Simulation summary

crystal; space group; theory; remark; enthalpy of mixing ΔH_mix from the Pnma end members HfSi and HfGe [meV/atom]
Hf2SiGe; Pmn21; SCAN; doubtful: it includes the strain energy of another functional's geometry; 11.14